Simulation summary

PBE+D3(BJ) gives a sheet of InGaSe2 [Cm] (1 layer) (remark: doubtful) an ionization energy of 5.91 eV.
PBEsol predicts that a neutral Ga interstitial in YGa2 [P6/mmm] (24-atom cell) has a density of states N(E) averaged over approximately EF ± 0.4 eV of 0.350 states/eV per atom.
SevenNet-0 (machine-learned potential) gives the point defect O_i^0 in alpha-Ge3N4 (28-atom cell, N-rich) a ΔEf of 1.19 eV.
r2SCAN gives the (0 1 0) facet of lead zinc oxide PbZnO2 [P21/m] (12.9 Å film) (remark: doubtful: the cells may differ in a second way, such as a distortion that only some of them made, so their differences needn't come from the stated change) an ionization energy of 5.11 eV.
PBEsol gives a (11-20) film of SrSi2 (about 10 Å thick, with Ba for the outermost Sr) an average nearest-neighbor distance of 2.658 Å, a thickness excluding van der Waals radii of 8.711 Å and a distance from a substituent to the closest unsubstituted atom of the slab of 3.394 Å.
MACE-MPA-0 (machine-learned potential) predicts that intermetallic ScVMnCo(1 1 0) [P4mm] (8.3 Å film) has a surface energy per unit area of 1.64 J/m².
HSEsol predicts that the (010) surface of Ge2SSe [Cm] (7.7 Å film) has an E_vac − E_CBM of 3.99 eV.
revPBE predicts that Ir substituting for Co (site 1 of 3) in RuCo5Al6 [P4/mmm] (1 in 10) (remark: doubtful: it includes the strain energy of another functional's geometry) has an energy of substitution of -0.79 eV.
PBE+D3(BJ) predicts that the (11-20) facet of indium aluminum arsenide In2AlAs3 [P3m1] (6.4 Å film) has an ionization energy of 4.99 eV.
LDA predicts that the (100) surface of NaFeAs [P4/nmm] (5.8 Å film) (remark: doubtful) has a density of states N(E) averaged over approximately EF ± 0.2 eV of 1.198 states/eV per atom.
PBEsol gives B20 CoSi(0 0 1) [P213] (8.8 Å film) a surface energy per unit area of 2.26 J/m².
PBE predicts that intermetallic CoFe(0 1 0) [P21/m] (8.0 Å film) has a surface energy per unit area of 2.32 J/m².